GeSiCSn (space group Cc, No. 9) (pressure: 10 GPa) was studied in HSE06, where its lowest optical phonon at the zone centre (negative if imaginary) equals 97.83 cm⁻¹. MgAl2Se4 (space group I-42m, No. 121) ((001) plane strained biaxially by +1.5%) was studied in LDA, where its lowest optical phonon at the zone centre (negative if imaginary) equals 88.20 cm⁻¹, its mean electronic relative permittivity equals 5.892, its long-wavelength refractive index (mean over directions) equals 2.427 and its birefringence (extraordinary less ordinary index) equals -0.080. Within HISS, Ni3S2 (space group R32) is found to have a lowest optical phonon at the zone centre (negative if imaginary) of 187.5 cm⁻¹. Within PBEsol, Cu3Sc3SeS5 (space group P31m, No. 157) (at the lattice parameters of Cu3Al3SeS5) is found to have a lowest optical phonon at the zone centre (negative if imaginary) of -43.34 cm⁻¹. Within PET-MAD-S 1.6 (machine-learned potential), Ba2IrO4 (space group I4/mmm) (-1% biaxial strain in the (110) plane) is found to have a lowest optical phonon at the zone centre (negative if imaginary) of 98.22 cm⁻¹. Within SevenNet-l3i5+D3(BJ) (machine-learned potential), NaAcSbH (space group P-6m2, No. 187) (uniaxial strain ∥ [0001]: +1%) is found to have a lowest optical phonon at the zone centre (negative if imaginary) of 21.54 cm⁻¹. Within PET-OMat-S (machine-learned potential), MoNb2Ru3 (space group P4/mmm, No. 123) is found to have a lowest optical phonon at the zone centre (negative if imaginary) of 54.87 cm⁻¹. Within PBEsol, calcite-type GaBO3 (uniaxial strain ∥ [0001]: -1.6%) is found to have a lowest optical phonon at the zone centre (negative if imaginary) of 218.4 cm⁻¹, a mean lattice thermal conductivity at 300 K of 18.48 W/(m K), a lattice thermal conductivity across the c axis at 300 K of 18.07 W/(m K), a lattice thermal conductivity along the c axis at 300 K of 19.28 W/(m K) and a mean lattice thermal conductivity at 300 K with a single isotope of each element of 18.80 W/(m K). Li2ClI (space group I-42d) was studied in r²SCAN, where its lowest optical phonon at the zone centre (negative if imaginary) equals 59.74 cm⁻¹, its mean electronic relative permittivity equals 2.809, its long-wavelength refractive index (mean over directions) equals 1.676 and its birefringence (extraordinary less ordinary index) equals 0.007. Ba2BiTaO6 (space group R-3, No. 148) was studied in PBEsol, where its lowest optical phonon at the zone centre (negative if imaginary) equals 16.62 cm⁻¹, its mean electronic relative permittivity equals 5.677, its long-wavelength refractive index (mean over directions) equals 2.383 and its birefringence (extraordinary less ordinary index) equals -0.029. Within rigid-ion Morse (force field), cubic perovskite BaSiO3 is found to have a lowest optical phonon at the zone centre (negative if imaginary) of -219.4 cm⁻¹. Within r²SCAN, NiSnF6 (space group R-3, No. 148) (uniaxial strain ∥ [0001]: -3%) is found to have a lowest optical phonon at the zone centre (negative if imaginary) of 134.6 cm⁻¹. Na2SnAs2 (space group P-3m1, No. 164) was studied in PET-OMat-S (machine-learned potential), where its lowest optical phonon at the zone centre (negative if imaginary) equals 94.55 cm⁻¹. Within PBEsol, VZn2 (space group P6/mmm) (remark: not the ground state; doubtful) is found to have a lowest optical phonon at the zone centre (negative if imaginary) of 83.55 cm⁻¹. post-perovskite MgGeO3 (space group Cmcm, No. 63) was studied in PBEsol, where its lowest optical phonon at the zone centre (negative if imaginary) equals 120.6 cm⁻¹. SrCa5Te6 (space group C2/m, No. 12) was studied in r²SCAN, where its lowest optical phonon at the zone centre (negative if imaginary) equals 72.42 cm⁻¹, its mean lattice thermal conductivity at 300 K equals 6.012 W/(m K) and its mean lattice thermal conductivity at 300 K with a single isotope of each element equals 6.150 W/(m K).